Computed values

- CaCoAsH (P4/nmm): r2SCAN magnetic moment 0.00 μB per atom
- MgCd2S3 (Cmc21): DD-r²SCANH with spin-orbit coupling excess of the least direct gap over the band gap by DD-r2SCANH 0.00 eV